Computed values

According to r2SCAN, Fr<sub>2</sub>Cs<sub>6</sub>Te<sub>3</sub>Se (No. 42) has an ε<sub>s</sub> of 6.1.
According to r2SCAN+D4, BeHgS2 (Pmc21) has an ε<sub>s</sub> of 13.0.
According to PBEsol, Na3AgBr3I (Cm) has an ε<sub>s</sub> of 4.6.
According to r2SCAN+D3(BJ)-ATM, ZnGeO<sub>3</sub> (No. 38) has an ε<sub>s</sub> of 6.5.
At the PBEsol level, hexagonal BaBr<sub>2</sub> (No. 189) shows an ε<sub>s</sub> of 12.2.
At the PBEsol level, Na<sub>3</sub>WO<sub>3</sub>F<sub>3</sub> (No. 146) (uniaxial ε_[0001] = +2.4%, ε<sub>⊥</sub> = 0) shows an ε<sub>s</sub> of 6.7.
According to r2SCAN, Mg<sub>2</sub>Ge<sub>2</sub>AsP<sub>3</sub> (No. 5) has an ε<sub>s</sub> of 11.0.
According to PBEsol, InGa<sub>6</sub>P<sub>7</sub> (No. 44) ((001) plane strained biaxially by +2.4%) (remark: doubtful) has an ε<sub>s</sub> of 13.5.